First-principles data

## Ti2Fe3S4 in #8
PET-OMat-S (machine-learned potential) results
transverse speed of sound in a polycrystal: 2.729 km/s
elastic Debye temperature: 365.7 K